First-principles data

| formula | functional | remark | lg(k$_{fwd}$/s⁻¹) at 200 °C | lg(k$_{fwd}$/s⁻¹) at 300 °C | lg(k$_{fwd}$/s⁻¹) at 400 °C | log10(k$_{rev}$/s⁻¹) at 300 °C |
|---|---|---|---|---|---|---|
| the reaction Ta(NH3)Br3* → Ta(HBr)(NH2)Br2* on N-terminated ε-TaN(10-11) | harmonic transition-state theory on optB88-vdW//rev-vdW-DF2 | the same calculation in rev-vdW-DF2 missed its lab check on barriers; only an estimate, as no saddle converged | -6.4 | -3.2 | -0.8 | 8.8 |